YRu2SiP (I4mm) was studied in MACE-MPA-0 (machine-learned potential), where its E_form equals -1.0 eV/atom. Within SevenNet-0 (machine-learned potential), Pt6InAl (P4/mmm) is found to have an E_form of -0.5 eV/atom. TiOsAl2 (#216) was studied in hybrid DFT (HSE06) (remark: doubtful: it includes the strain energy of another functional's geometry), where its E_form equals -0.7 eV/atom. NiAgIn4 (P4/mmm) was studied in rMS-RPBEl, where its E_form equals -0.1 eV/atom. Within DFT (PBEsol), TiTa2Sb (Ama2) is found to have an E_form of -0.2 eV/atom. Within DFT (PBEsol), TaHfW3 (#107) is found to have an E_form of 0.0 eV/atom. Within DFT (LDA), MgHgSn2As4 (#82) is found to have an E_form of -0.1 eV/atom. Ta2GaGe (#160) was studied in PET-OMAD-S (machine-learned potential), where its E_form equals -0.1 eV/atom. Within hybrid DFT (HSE06), Ga5N2As2Sb (#160) (remark: doubtful: it includes the strain energy of another functional's geometry) is found to have an E_form of 0.0 eV/atom. Within SevenNet-l3i5 (machine-learned potential), KZrSbO5 (#15) is found to have an E_form of -2.2 eV/atom. Within DFT (PBEsol), Hf2PdN (#166) (remark: doubtful: two programs disagree under PBEsol) is found to have an E_form of -1.2 eV/atom. Within N12, SrCaSc2Sb2O2 (#25) is found to have an E_form of -1.9 eV/atom. Ni2CuIn3 (#164) was studied in DFT (r2SCAN), where its E_form equals -0.1 eV/atom. Mn2CuGe (#123) was studied in DFT (PBEsol), where its E_form equals 0.0 eV/atom. Within PET-OMat-S (machine-learned potential), Cd3Zn2SeTe4 (R3m) is found to have an E_form of -0.5 eV/atom. Within hybrid DFT (HSE06), Zr2NS (#194) (remark: doubtful: it includes the strain energy of another functional's geometry) is found to have an E_form of -1.8 eV/atom.